optB88-vdW//r²SCAN+rVV10 run on (2×1) oxygen-covered Mo(110) surface (½ ML in threefold sites), HfCl4 adsorbed, 1.12 nm² cell (remark: not checked against measurements) finished: molecular adsorption energy (negative if bound) = -2.20 eV
r²SCAN+rVV10 run on amorphous Al2O3 with 7.2 OH/nm², MoO2Cl2 adsorbed on a full inhibitor layer of (dimethylamino)trimethylsilane (bound by SiMe3(NMe2) + H* → SiC3H9* + C2H7N; 2.7 per nm²), 1.11 nm² cell (remark: not checked against measurements; one patch of a glass that a learned potential made; the slab has a lower form) finished: molecular adsorption energy (negative if bound) = -0.65 eV
HSE06-D3(BJ)//r²SCAN+rVV10 run on amorphous WO3 with an OH density of 4.1 nm⁻², as a model of native W oxide, MoCl5 adsorbed, 1.46 nm² cell (remark: not checked against measurements; one patch of a glass that a learned potential made) finished: molecular adsorption energy (negative if bound) = -1.47 eV
ωB97M-V//r²SCAN+rVV10 run on amorphous SiO2 with 4.1 OH per nm², NH3 adsorbed on a full inhibitor layer of acetic acid (bound by AcOH + OH* → C2H3O2* + H2O; 3.4 per nm²), 1.45 nm² cell (remark: r2SCAN+rVV10 missed its lab check on layers' densities and losses; one patch of a glass that a learned potential made; the slab has a lower form) finished: molecular adsorption energy (negative if bound) = -0.48 eV
optB88-vdW//r²SCAN+rVV10 run on amorphous Si3N4 with 4.3×10¹⁴ cm⁻² NH2 and 4.3×10¹⁴ cm⁻² NH, MoCl5 adsorbed on a full inhibitor layer of HCOOH (bound by HCOOH + NH2* → CHO2* + NH3; 4.3 per nm²), less one molecule per cell,, 1.16 nm² cell (remark: not checked against measurements; one patch of a glass that a learned potential made; the slab has a lower form) finished: molecular adsorption energy (negative if bound) = -1.34 eV
rev-vdW-DF2//r²SCAN+rVV10 run on amorphous HfO2 with 6.7 OH per nm², tetrakis(dimethylamido)hafnium adsorbed on a full inhibitor layer of hexamethyldisilazane (bound by SiMe3(NHSiMe3) + H* → SiC3H9* + SiC3H11N; 2.5 per nm²), less one molecule per cell,, 1.19 nm² cell (remark: not checked against measurements; one patch of a glass that a learned potential made) finished: molecular adsorption energy (negative if bound) = -0.91 eV
rev-vdW-DF2//r²SCAN+rVV10 run on bare Ru(0001) surface, tricarbonyl(2,3-dimethylbutadiene)ruthenium adsorbed on a full inhibitor layer of butylphosphonic acid (bound by BuPO3H2 → PC4H10O3* + ½ H2; 5.7 per nm²), less one molecule per cell,, 1.57 nm² cell (remark: not checked against measurements; the reference layer relaxed to a lower form) finished: molecular adsorption energy (negative if bound) = -0.36 eV
r²SCAN+rVV10 run on amorphous TiO2 with 4.1 OH/nm², bis(cyclopentadienyl)dimethylhafnium adsorbed, 1.46 nm² cell (remark: not checked against measurements; one patch of a glass that a learned potential made) finished: molecular adsorption energy (negative if bound) = -1.09 eV
RPBE//r²SCAN+rVV10 run on TiN(111), with a full layer of F in the places of the next N, Mo(CO)6 adsorbed, 0.93 nm² cell (remark: not checked against measurements) finished: molecular adsorption energy (negative if bound) = 0.26 eV
optB88-vdW//r²SCAN+rVV10 run on bare Cu(111) surface, methoxo(methyl)bis(methylcyclopentadienyl)hafnium adsorbed on a full inhibitor layer of ethanol (bound by EtOH → C2H5O* + ½ H2; 4.7 per nm²), 1.48 nm² cell (remark: not checked against measurements) finished: molecular adsorption energy (negative if bound) = -0.84 eV
rev-vdW-DF2//r²SCAN+rVV10 run on bare W(110) surface, tetrakis(dimethylamido)hafnium adsorbed on a full inhibitor layer of (diethylamino)trimethylsilane (bound by SiMe3(NEt2) → SiC7H18N* + ½ H2; 2.0 per nm²), 1.48 nm² cell (remark: not checked against measurements; its electronic state is in doubt) finished: molecular adsorption energy (negative if bound) = -0.71 eV
rev-vdW-DF2//r²SCAN+rVV10 run on amorphous Ta2O5 with 4.7 OH/nm², MoO2Cl2 adsorbed on a full inhibitor layer of (dimethylamino)trimethylsilane (bound by SiMe3(NMe2) + H* → SiC3H9* + C2H7N; 3.9 per nm²), less one molecule per cell,, 1.27 nm² cell (remark: not checked against measurements; one patch of a glass that a learned potential made; the slab has a lower form) finished: molecular adsorption energy (negative if bound) = -0.61 eV
HSE06-D3(BJ)//r²SCAN+rVV10 run on wurtzite CoO(0001) with 5.7 bridging OH per nm² (a model of cobalt's native oxide), HfCl4 adsorbed on a full inhibitor layer of butanethiol (bound by BuSH + OH* → C4H9S* + H2O; 5.7 per nm²), 1.40 nm² cell (remark: not checked against measurements) finished: molecular adsorption energy (negative if bound) = -0.37 eV
rev-vdW-DF2//r²SCAN+rVV10 run on NiSi(010) (bare, space group Pnma, shortest axis b), tricarbonyl(trimethylenemethane)ruthenium adsorbed on a full inhibitor layer of (dimethylamino)trimethylsilane (bound by SiMe3(NMe2) → SiC5H14N* + ½ H2; 0.9 per nm²), 1.13 nm² cell (remark: not checked against measurements; the slab has a lower form) finished: molecular adsorption energy (negative if bound) = -0.80 eV
ωB97M-V//r²SCAN+rVV10 run on hydroxylated m-ZrO2(-111) with 4.5 bridging OH/nm², tetrakis(dimethylamido)zirconium adsorbed on a full inhibitor layer of (dimethylamino)trimethylsilane (bound by SiMe3(NMe2) + H* → SiC3H9* + C2H7N; 3.0 per nm²), 1.33 nm² cell (remark: not checked against measurements) finished: molecular adsorption energy (negative if bound) = -0.80 eV
rev-vdW-DF2//r²SCAN+rVV10 run on pristine Ge(100) with tilted dimers in a p(2×2) arrangement, methylsilane adsorbed, 1.28 nm² cell (remark: this method missed its lab check on desorption) finished: molecular adsorption energy (negative if bound) = -0.41 eV
r²SCAN+rVV10 run on bare C54-TiSi2(001) slab, tricarbonyl(trimethylenemethane)ruthenium adsorbed on a full inhibitor layer of pyridine (bound by pyridine → C5H4N* + H*; 3.8 per nm²), less one molecule per cell,, 1.57 nm² cell (remark: not checked against measurements; the slab has a lower form) finished: molecular adsorption energy (negative if bound) = -0.66 eV
rev-vdW-DF2//r²SCAN+rVV10 run on bare Co(0001) surface, MoO2Cl2 adsorbed on a full inhibitor layer of 3-hexyne (bound by hexyne → C6H9* + ½ H2; 3.4 per nm²), 1.47 nm² cell (remark: not checked against measurements) finished: molecular adsorption energy (negative if bound) = -0.38 eV
rev-vdW-DF2//r²SCAN+rVV10 run on bare Pt(111), MoO2Cl2 adsorbed on a full inhibitor layer of (dimethylamino)trimethylsilane (bound by SiMe3(NMe2) → SiC5H14N* + ½ H2; 1.8 per nm²), 1.67 nm² cell (remark: not checked against measurements) finished: molecular adsorption energy (negative if bound) = -0.53 eV